Calculated properties

1. a-Si2N2O, reaction Si-N + HF → Si-F + H-N of one molecule with one Si-N bond, at one 1.76 Å Si–N bond selected for a low-energy product, attacked Si coordinated by 2 O and 2 N, leaving N by 3 Si at 116° and 130° to that bond: r²SCAN+rVV10 (remark: a learned potential made the glass; the molecule splits at another bond first; the attacked bond doesn't fully break) zero-point contribution to the energy of reaction (referenced to the isolated molecule and pristine glass) 0.14 eV
2. N at the Σ = 5 (310)[001] symmetric tilt grain boundary in bcc Mo, areal solute density 1.27 atoms/nm²: r2SCAN (remark: this method missed its lab check) most negative segregation energy among the sites, from the most stable site in bulk Mo (negative = attractive) -1.88 eV
3. pair of neutral Fe and Hg atoms in vacuum, lowest state found, E(AB) − E(A) − E(B): scalar-relativistic Hartree-Fock (remark: not checked against measurements) interatomic potential at 1.4 Å 37.24 eV, interatomic potential at 1.5 Å 25.48 eV, interatomic potential at 1.6 Å 17.64 eV, interatomic potential at 1.8 Å 8.733 eV, interatomic potential at 2 Å 4.482 eV, interatomic potential at 2.2 Å 2.506 eV
4. C4H6O6 in aqueous solution, singlet, protonated at alcohol O ×2 and carboxyl O ×2; ligand, in any protonation state: L-tartrate: ωB97M-V/SMD//B3LYP-D4 with 12 explicit outer waters average total charge on the outer waters (IAO analysis) 0.11 e
5. a free-standing (110) film of 12 cation layers cut from anatase (I41/amd) TiO2, bare: PBEsol on r²SCAN+rVV10 geometries (remark: not checked against measurements) surface formation energy (mean of both faces) 1.2 J m⁻², absolute value of the vacuum-level discontinuity across the film 0.01 eV
6. hexafluoroacetylacetone (enol) adsorbed on bare α-Al2O3(0001), molecularly adsorbed at 0.73 per nm²: rev-vdW-DF2//r²SCAN+rVV10 (remark: not checked against measurements; at best metastable, as a reacted form is lower in r2SCAN+rVV10; a bond of the surface opens) adsorption energy, negative when adsorption is favourable -1.35 eV
7. gas-phase reaction SbF3 + H2O → SbF2(OH) + HF: transition-state theory on ωB97M-V//PBE0-D3(BJ) (remark: not checked against measurements; the saddle lies below the separated products; the barrier from the reactants' complex may be much higher) log10 of the rate per molecule in s⁻¹ at a co-reactant partial pressure of 100 Pa and 200 °C -0.5, log10 of the rate per molecule in s⁻¹ at a co-reactant partial pressure of 100 Pa and 300 °C 0.1, log10 of the rate per molecule in s⁻¹ at a co-reactant partial pressure of 100 Pa and 400 °C 0.5
8. GaAs (F-43m), Y on Ga's site at the intrinsic stacking fault on (111), charge 0: r²SCAN (VASP) (remark: not checked against measurements) segregation energy at the site closest to the fault plane (negative = bound) -0.199 eV, change in the fault energy per 1% of sites (of the Ga sites, estimated for a dilute random solution) -3.7 mJ/m²